DFT results

compound  symmetry  system  functional  remark  result
Sr2TiSnO6  C2/m  holes  r2SCAN + spin-orbit coupling  -  thermopower S with 1e+18 carriers/cm³ at 900 K 835 μV/K; thermopower S with 1e+19 carriers/cm³ at 900 K 637 μV/K; thermopower S with 1e+20 carriers/cm³ at 900 K 439 μV/K; thermopower S with 1e+21 carriers/cm³ at 900 K 244 μV/K
perovskite NdRhO3  -  -  r²SCAN  -  cv at 298 K 0.333 J/(g K)
Ta4C3N  No. 221  N 1s, reference: TiN, in space group 225  r²SCAN  -  binding energy EB (EF = 0) 398.06 eV; core-level shift (CLS) 0.89 eV; initial-state core-level shift 0.97 eV; screening correction to the initial-state core-level shift -0.08 eV
SnTe  No. 62  -  r2SCAN+rVV10  -  linear strain along a (%) per 1% increase in volume 0.33; per cent change in b-axis length for a unit-cell volume change of 1 per cent 0.09; percent change in lattice parameter c per 1% change in volume 0.58
Ag2AlF5  No. 71  -  r²SCAN  -  rms vibrational amplitude of F in the a direction at 298 K 0.121 Å; F rms displacement from equilibrium along b, ⟨u_b²⟩^(1/2), at 298 K 0.129 Å; √⟨u_c²⟩ of F at 298 K 0.137 Å
Hg3CdTe4  Pmn21  electrons  r2SCAN + spin-orbit coupling  The undoped crystal's own electrons and holes change the coefficient by 10 μV/K or more up to 10¹⁸ per cm³ at 300 K, up to 10¹⁸ at 600 K and up to 10¹⁹ at 900 K, and the second set's often at heavier doping and lower temperature too. Those values hang on the gap, and on giving electrons and holes the same relaxation time. r2SCAN can close a real gap  thermopower S with 1e+18 carriers/cm³ at 300 K -89 μV/K; thermopower S with 1e+19 carriers/cm³ at 300 K -43 μV/K
Ba3BN3  P4/mmm  -  r2SCAN + spin-orbit coupling  The undoped crystal's own electrons and holes change the coefficient by 10 μV/K or more up to 10¹⁸ per cm³ at 600 K and up to 10¹⁹ at 900 K, and the second set's often at heavier doping and lower temperature too. Those values hang on the gap, and on giving electrons and holes the same relaxation time. r2SCAN usually makes a gap too narrow. HSE06 gives these bands a gap of 1.31 eV  600 K conductivity-to-relaxation-time ratio (undoped) 0.0045 ×10¹⁸ per Ω m s; 900 K conductivity-to-relaxation-time ratio (undoped) 0.10 ×10¹⁸ per Ω m s
BaLaBiO4  No. 74  -  r²SCAN  has imaginary modes; without LO-TO splitting  highest optical phonon frequency at Γ 495 cm⁻¹
LiFe2F6  P42nm  at 300 K  r2SCAN+U  -  phonon thermal conductivity along the a axis 3.5 W/(m·K); lattice thermal conductivity κl in the b direction 3.5 W/(m·K); c-axis phonon thermal conductivity kph 2.7 W/(m·K)
IrS4  No. 14  at 600 K  r2SCAN+rVV10  metallic, and in good metals electrons carry most of the heat; the lattice part leaves out scattering by electrons, so may be too high  lattice thermal conductivity 6.4 W/(m·K); kL (no isotope scattering) 6.4 W/(m·K); phonon thermal conductivity κph in grains of size 100 nm 3.9 W/(m·K); lattice thermal diffusivity αL 3.0 mm²/s; ρc_v 2.14 MJ/(m³ K); heat-capacity-weighted relative anharmonic linewidth (% of phonon frequency) 2.9
SrAg2GeSe2S2  No. 5  -  r2SCAN + spin-orbit coupling  The undoped crystal's own electrons and holes change the coefficient by 10 μV/K or more up to 10¹⁸ per cm³ at 900 K, and the second set's often at heavier doping and lower temperature too. Those values hang on the gap, and on giving electrons and holes the same relaxation time. r2SCAN usually makes a gap too narrow. HSE06 gives these bands a gap of 1.09 eV  undoped thermopower at 300 K with ∇T along the direction of best electrical conduction -286 μV/K; undoped thermopower at 600 K with ∇T along the direction of best electrical conduction -113 μV/K; undoped thermopower at 900 K with ∇T along the direction of best electrical conduction -60 μV/K; thermopower S at 300 K (undoped, direction of second-highest electrical conductivity) -81 μV/K; thermopower S at 600 K (undoped, direction of second-highest electrical conductivity) 1 μV/K; thermopower S at 900 K (undoped, direction of second-highest electrical conductivity) 25 μV/K
InSb  -  -  HSE06 + spin-orbit coupling  -  300 K conductivity-to-relaxation-time ratio (undoped) 0.083 ×10¹⁸ per Ω m s; 600 K conductivity-to-relaxation-time ratio (undoped) 0.47 ×10¹⁸ per Ω m s; 900 K conductivity-to-relaxation-time ratio (undoped) 1.1 ×10¹⁸ per Ω m s